Compound & System & Theory & Remark & Result \\
\hline
tetragonal (P42/nmc) HfO2 with Mg on 6.25% of the cation sites and W on 6.25% of the cation sites & stress-free, one quasi-random Hf28Mg2W2O64 cell & HSE06 & not checked against measurements; the tetragonal cell is distorted, and is tetragonal only on average & computed VBM–CBM gap (counting any defect levels) 4.38 eV \\
ML SnS$_2$/ML Al$_2$Se$_3$ vdW heterostructure (Al$_2$Se$_3$ in the polar α-In$_2$Se$_3$ phase) & 1×1 SnS$_2$ on the octahedral side of a 1×1 polar layer, the latter strained to match with its dipole pointing away from the interface & rev-vdW-DF2 with spin-orbit coupling & not checked against measurements & computed VBM–CBM gap 0.99 eV \\
zinc blende AlN co-doped with 25% Ca and 25% Ge on the cation sites & fully relaxed Al$_{24}$Ca$_{12}$Ge$_{12}$N$_{48}$ supercell, one special quasi-random structure & PBEsol & the same calculation in HSE06 missed its lab check & computed VBM–CBM gap (counting any defect levels) 1.10 eV \\
non-polar orthorhombic (Pbcn) HfO$_2$ with uncompensated vacancies on 3.12% of the O sites & Hf$_{32}$O$_{62}$ cell, energetically most favorable orientation of this phase when held to the polar phase's (001) plane at -2% equibiaxial strain & HSE06 on r²SCAN+rVV10 geometries & not checked against measurements & computed VBM–CBM gap (counting any defect levels) 1.99 eV \\
GaN:Zn,Sn (8.33 and 8.33 cat%, respectively), layered hexagonal structure with the layers fixed flat & fully relaxed Ga$_{40}$Zn$_4$Sn$_4$N$_{48}$ supercell, one special quasi-random structure & LDA & the same calculation in HSE06 missed its lab check & computed VBM–CBM gap (counting any defect levels) 1.11 eV \\
Hf-doped wurtzite Al$_{0.75}$Sc$_{0.25}$N with Hf on 6.25% of cation sites and charge-compensating vacancies on 2.08% of cation sites & (0001) epitaxial film, biaxial strain of +1%, alloy modelled by one Al$_{32}$Sc$_{12}$Hf$_3$N$_{48}$ SQS, spatially uniform P reversal passing through hexagonal BN-like layers & HSE06 on r²SCAN+rVV10 geometries & - & computed VBM–CBM gap (at the transition state) 2.75 eV \\
In-substituted perovskite BaTiO$_3$ (1 In_Ti + 1 H_i per 8 f.u.) & most stable arrangement identified, P1 cell fully relaxed at 0 GPa & r²SCAN+rVV10 & not checked against measurements & computed VBM–CBM gap 2.78 eV \\
antiparallel bilayer of H-WTe2 on SnS2 in AbC AcA stacking & site letters run upward, cations lowercase and anions uppercase, layers constrained to equal in-plane lattice constants & HSE06 on r²SCAN+rVV10 geometries & not checked against measurements & computed VBM–CBM gap 0.40 eV \\